PBEsol (partly with r²SCAN force constants) + T-matrix and Boltzmann transport run on beta-carborundum, Ca_Si defect, charge state -1, 1 unpaired electron, free-carrier scattering neglected, defect concentration 1 × 10²⁰ cm⁻³ (remark: the same calculation in r2SCAN missed its lab check on dopants that give free carriers; the defect's scattering is probably a little low; leaves out scattering by the defect's spin or reorientation; from a small supercell, whose images affect the defect strongly; sensitive to a small gap between the defect's levels) finished: average inverse relaxation time for phonon-defect scattering at 2 THz = 4.7 ns⁻¹, average inverse relaxation time for phonon-defect scattering at 3 THz = 110 ns⁻¹, average inverse relaxation time for phonon-defect scattering at 4 THz = 52 ns⁻¹, average inverse relaxation time for phonon-defect scattering at 6 THz = 140 ns⁻¹, average inverse relaxation time for phonon-defect scattering at 8 THz = 120 ns⁻¹, average inverse relaxation time for phonon-defect scattering at 12 THz = 72 ns⁻¹